Computed values

crystal & symmetry & system & theory & remark & result \\
\hline
β-Ga$_{2}$O$_{3}$ & - & v$_{O}$-Hf$_{Ga}$ complex & r2SCAN & Hf_Ga–v_O(+3) is lower with its parts further apart & binding energy (positive if they attract) (Hf_Ga(+1) + v_O(+2) → Hf_Ga–v_O(+3)) -1.08 eV \\
α-SnO & P4/nmm & v$_{Sn}$-v$_{O}$ complex & HSE06 & - & binding energy (positive if they attract) (Fermi level at the conduction band's bottom) 0.64 eV \\